Within PBE+U, Sr7Ni2MnO12 in C2, monoclinic is found to have a magnetic moment of 0.23 μB per atom.